crystal  theory  shear modulus [GPa]  Young's modulus [GPa]  lab value
tetragonal GeO2  DFT (r2SCAN)  149  373  shear modulus = 150 GPa (tetragonal), Young's modulus = 378 GPa (tetragonal)